Calculated properties

Zr3Ti2Co3 (space group Cmcm, No. 63)
functional: DFT-r2SCAN
net magnetization: 0.00 Bohr magnetons per atom